First-principles data

rhombohedral Ni$_3$Ag$_3$Sn$_2$ (R$\bar{3}$m) by DFT (PBEsol) -> formation energy 0.0 eV per atom